Simulation summary

Within r2SCAN meta-GGA, Tm₂Sr₃Si₅ (P2₁/m, No. 11) is found to have an energy above competing phases of 67 meV/atom and a states at Fermi level of 0.45 per eV per atom.

Within r2SCAN meta-GGA, Sn₉Ni₃Co₉Zr₈Sc (P31m, No. 157) is found to have an energy above competing phases of 26 meV/atom and a states at Fermi level of 0.34 per eV per atom.